HSE06 hybrid DFT run on Cs₃CuO (P6₃/mmc), -0.5% strain applied along the [11̄00] axis finished: calculated smallest direct gap = 2.457 eV
DFT-LDA run on α-SnO finished: density of states within about 0.2 eV of the Fermi level = 0.058 states/eV per atom
DFT (PBEsol) run on rhombohedral BiFeO₃, under 5 GPa pressure finished: net magnetic moment = 0.0 μB/atom; vs experiment: BiFeO3 (perovskite): saturation moment per atom = 0.01 μB (in a saturating field, 5 K, weak ferromagnetism of canted antiferromagnet, epitaxial film, SQUID magnetometry)
DFT (PBEsol) run on In3Ga2AlP6 (C2) (remark: without LO-TO splitting) finished: highest zone-center phonon frequency = 410 cm-1